DFT results

| formula | space group | functional | phonon energy at 50% accumulation of the 77 K electrical resistivity [meV] |
|---|---|---|---|
| rock-salt ScSe | Fm-3m | r²SCAN | 8.0 |